Simulation summary

Formula & Method & Remark & dTS(O-P), breaking bond [Å] & ν_imag of the transition state (magnitude, slab frozen) [cm⁻¹] & Bader charge on the adsorbate in the transition state (net) [e] & Change in forward activation energy on including zero-point energy [eV] \\
\hline
PO* → O* + P* on Al/Rh-terminated RhAl(110) & rev-vdW-DF2 & - & 2.09 & 192 & -1.20 & -0.04 \\
the reaction PO* → O* + P* on Si-terminated MnP-type RhSi(011) (axes b < a < c) & rev-vdW-DF2 & - & 2.64 & 149 & -1.22 & -0.03 \\
splitting of adsorbed PO into oxygen and phosphorus adatoms on the ruthenium/silicon-terminated (110) face of RuSi with the CsCl crystal structure & rev-vdW-DF2 & - & 2.22 & 263 & -1.19 & -0.04 \\
PO* → O* + P* on Al-terminated Al3Ta(110) & rev-vdW-DF2 & the saddle is mainly another motion than the bond's breaking & 1.71 & 44 & -1.87 & -0.02 \\